{"compound": "CuNi2CrO6 (copper nickel chromium oxide)", "space_group": "R3", "method": "r2SCAN+U", "magnetic moment [μB/atom]": 0.30}